First-principles data

Compound & Symmetry & Method & Result \\
\hline
Sr-Mn-Pt-Ga compound Sr2MnPt4Ga3 & P-4m2 & DFT (r2SCAN) & average QTAIM charge of Sr 1.42 e; average QTAIM charge of Mn 0.81 e; average QTAIM charge of Pt -1.23 e; average QTAIM charge of Ga 0.43 e \\
BiMg2ZrO6 & R3 & DFT (r2SCAN) & ΔEf -2.56 eV atom⁻¹ \\
potassium thallium mercury fluoride KTlHg2F8 & P2/m & DFT (r2SCAN) & ΔEf -1.98 eV atom⁻¹ \\
chalcopyrite-type BeSiP2 & - & DFT (r2SCAN) & compression modulus 100 GPa \\
calcium nickel indium germanide Ca3NiIn3Ge2 & P-62m & DFT (r2SCAN) & ε″ (interband, 3 eV) 16; ε″ (interband, 5 eV) 5.4 \\
hafnium gallium germanide HfGaGe & Cmcm & DFT (r2SCAN) & second-order elastic constant C11 212 GPa; second-order elastic constant C12 65.4 GPa; second-order elastic constant C13 117 GPa; second-order elastic constant C22 171 GPa; second-order elastic constant C23 60.2 GPa; second-order elastic constant C33 221 GPa \\
Y-Pt-Zn-Al compound YPt2ZnAl & I-4m2 & DFT (r2SCAN) & ε″ (interband, 3 eV) 9.8; ε″ (interband, 5 eV) 6.1 \\
IrTeSe2 & P1 & DFT (r2SCAN) & plasma frequency ωp 0.38 eV; r.m.s. Fermi speed 2.19 ×10⁵ m/s; λ × ρ0 810 ×10⁻¹⁶ Ω m²; plasma frequency along the direction where it is lowest 0.18 eV; plasma frequency along the direction where it is highest 0.50 eV; best-axis ρλ 514 ×10⁻¹⁶ Ω m² \\
Zr-Ni-Pt compound Zr4NiPt & I422 & DFT (r2SCAN) & plasma frequency ωp 2.71 eV; r.m.s. Fermi speed 2.30 ×10⁵ m/s; λ × ρ0 17.1 ×10⁻¹⁶ Ω m²; plasma frequency along the direction where it is lowest 2.65 eV; plasma frequency along the direction where it is highest 2.83 eV; best-axis ρλ 16.5 ×10⁻¹⁶ Ω m² \\
silver cobalt oxide AgCoO3 & P-1 & r²SCAN+U & ΔEf -0.56 eV atom⁻¹ \\
Hf-Co-Ni compound Hf2Co3Ni4 & Fmmm & DFT (r2SCAN) & avg. Bader vol. (Hf) 12.7 Å^3; avg. Bader vol. (Co) 12.0 Å^3; avg. Bader vol. (Ni) 13.0 Å^3 \\
NaZnPSe4 & I-4 & r²SCAN+rVV10 shifted to the HSE06 gap & long-wavelength index of refraction 2.30; electronic contribution to the dielectric constant 5.31; refractive index at a wavelength of 589 nm 2.44; Δn(λ → ∞) 0.159; birefringence Δn at 589 nm 0.172; Abbe coefficient 12 \\